DFT results

GGA-PBEsol run on cubic Laves phase ZrCo2, yttrium on the zirconium site, 1 out of 8 finished: density of states within about 0.4 eV of the Fermi level = 1.248 states/eV per atom
SevenNet-0 (machine-learned potential) run on tetragonal La1 Ni2 P1 Sn1 (P4/nmm) (remark: without LO-TO splitting) finished: top optical phonon = 317 cm⁻¹
MS0 run on tetragonal In1 Ni1 Sc2 (110) surface (P4/mmm), 11.2 Å thick finished: computed band gap = 0.00 eV
r2SCAN+D3(BJ)-ATM run on orthorhombic Cd2 O1 Se1 (110) surface (Cmc2_1), 10.8 Å thick (remark: doubtful: the cells may differ in a second way, such as a distortion that only some of them made, so their differences needn't come from the stated change) finished: electron affinity = 4.76 eV